Formula; System; Theory; Remark; Result
CCCHCHCC on the (100) surface of rhodium; -; rev-vdW-DF2; -; "net Bader charge on the adsorbate -0.98 e; work function change on adsorption (one adsorbate per 1.16 nm²) -0.39 eV; highest harmonic wavenumber of the adsorbate 3042 cm-1"
C₂H₅ adsorbed on Ir(111) precovered with 2.5 Me-amd per nm²; 1.61 nm² cell, Me-amd: N,N'-dimethylacetamidinate; rev-vdW-DF2; -; "net Bader charge on the adsorbate -0.18 e; work function change on adsorption 0.02 eV; highest harmonic wavenumber of the adsorbate 2982 cm-1"
TaCl₅ on unpassivated, bare Ni(111); not dissociated, surface concentration 1.20E14 cm-2; r2SCAN+rVV10; -; "net Bader charge on the adsorbate -0.65 e; work function change on adsorption 0.41 eV; magnitude of the adsorbate's Hirshfeld spin moment 0.15 μB"
Al(CH3CH(CH2)CH3)(dmap) adsorbed on Al-terminated Ni2Al3(10-11); dmap: 1-dimethylamino-2-propoxide; rev-vdW-DF2; -; "net Bader charge on the adsorbate -0.59 e; work function change on adsorption (one adsorbate per 1.93 nm²) -0.91 eV; highest harmonic wavenumber of the adsorbate 3055 cm-1"
Al(N(CH3)2)(CH3) adsorbed on Al-terminated Al3Ti(110) precovered with 8.6 C per nm²; surface cell area 1.4 nm²; rev-vdW-DF2; "the surface itself rearranges; the layer rearranges into a lower form than its reference; the layer has a lower arrangement that the search missed; may include a further rebuilding of the surface"; "net Bader charge on the adsorbate 0.64 e; highest harmonic wavenumber of the adsorbate 2997 cm-1"
acetylacetone (enol) adsorbed on fluorinated hexagonal La2O3(0001), with 15.0 F per nm²; not dissociated, surface concentration 0.83E14 cm-2; r2SCAN+rVV10; "one of several forms of this termination; the surface is metastable, as it has a lower form"; "net Bader charge on the adsorbate 0.06 e; vacuum level shift on adsorption -1.06 eV"
CH₂CCHNH on the θ-CuAl₂(101) surface terminated by Al and Cu; -; rev-vdW-DF2; -; "net Bader charge on the adsorbate -1.88 e; work function change on adsorption (one adsorbate per 1.41 nm²) -0.39 eV; highest harmonic wavenumber of the adsorbate 3447 cm-1"
Mo(CO)₆ adsorbed on α-cristobalite SiO₂(101) with 4.9 F per nm²; not dissociated, surface concentration 0.61E14 cm-2; r2SCAN+rVV10; -; "net Bader charge on the adsorbate 0.01 e; vacuum level shift on adsorption -0.13 eV"
H₂O adsorbed on Ru(101̄5) precovered with 2.4 Me-amd per nm²; 1.69 nm² cell, Me-amd: N,N'-dimethylacetamidinate; rev-vdW-DF2; -; "net Bader charge on the adsorbate -0.04 e; work function change on adsorption 0.07 eV; highest harmonic wavenumber of the adsorbate 3386 cm-1"
Al(dmap)I adsorbed on Al-terminated NiAl(100); dmap: 1-dimethylamino-2-propoxide; rev-vdW-DF2; some starts fell apart, so it may be short-lived; "net Bader charge on the adsorbate -0.84 e; work function change on adsorption (one adsorbate per 1.0 nm²) -1.84 eV; highest harmonic wavenumber of the adsorbate 3043 cm-1"
CH₂ adsorbate on the silicon-terminated (111) face of NiSi₂ already covered by 15.6 additional silicon atoms per square nanometer; surface cell area 1.15 nm²; rev-vdW-DF2; "the surface itself rearranges; an adsorbed state may be short-lived"; "net Bader charge on the adsorbate -1.24 e; work function change on adsorption -0.29 eV; highest harmonic wavenumber of the adsorbate 3010 cm-1"
H₂ adsorbed on the silicon-terminated (112) face of tetragonal MoSi₂ already covered with 8.1 chlorine atoms per square nanometer; surface cell area 1.24 nm²; rev-vdW-DF2; "the surface itself rearranges; the layer rearranges into a lower form than its reference; may include a further rebuilding of the surface"; "net Bader charge on the adsorbate 0.00 e; work function change on adsorption 0.01 eV; highest harmonic wavenumber of the adsorbate 4281 cm-1"
SiH3CH3 adsorbed on Si-terminated IrSi(011) (axes b < a < c) precovered with 8.9 Cl per nm²; 1.57 nm² cell; rev-vdW-DF2; -; "net Bader charge on the adsorbate 0.01 e; work function change on adsorption 0.03 eV; highest harmonic wavenumber of the adsorbate 3024 cm-1"
N₂H₄ adsorbate on a bare β-Si₃N₄(0001) slab; not dissociated, surface concentration 0.67E14 cm-2; r2SCAN+rVV10; the surface is metastable, as it has a lower form; "net Bader charge on the adsorbate 0.00 e; vacuum level shift on adsorption -0.46 eV"
Ru(acac)2(CO)2 adsorbed on Al-terminated RuAl(100) precovered with 14.9 Al per nm²; 1.61 nm² cell, acac: acetylacetonate; rev-vdW-DF2; "the program warned about an electronic state; an adsorbed state may be short-lived; the layer is metastable"; "net Bader charge on the adsorbate -3.20 e; work function change on adsorption -0.78 eV; highest harmonic wavenumber of the adsorbate 3103 cm-1"
BF₃ over fluorinated c-Y₂O₃(111) (bixbyite, 3.1 F_br per nm²); not dissociated, surface concentration 0.52E14 cm-2; r2SCAN+rVV10; -; "net Bader charge on the adsorbate -0.08 e; vacuum level shift on adsorption 0.36 eV"